Calculated properties

According to DFT-r2SCAN, the (411) surface of Ti4As3 (I-43d) has a γ_surf of 1.40 J/m^2.
At the DFT-r2SCAN level, the cubic InP(311) surface (F4̄3m) (remark: may be polar) shows a γ_surf of 0.90 J/m^2. Measurements on InP (F-43m) find a surface energy of 0.86 J/m² ((110) face, fracture surface energy).
According to DFT-r2SCAN, the (110) surface of Sm2Ir3Ga9 (Cmcm) has a γ_surf of 1.38 J/m^2.
According to r²SCAN+rVV10, the (011) surface of TiMo3As4 (Pm) has a γ_surf of 1.65 J/m^2.
According to DFT-r2SCAN, the hcp Sc(101̄0) surface (P6₃/mmc) has a γ_surf of 1.37 J/m^2.
According to DFT-r2SCAN, the orthorhombic Mn₅Fe(021) surface (Cmmm) has a γ_surf of 2.02 J/m^2.
At the r²SCAN+rVV10 level, the (01-12) surface of Sb3Se2 (R-3m) shows a γ_surf of 0.23 J/m^2.
According to DFT-r2SCAN, the hexagonal ZrZn₃(213̄0) surface (P6₃/mmc) has a γ_surf of 1.50 J/m^2.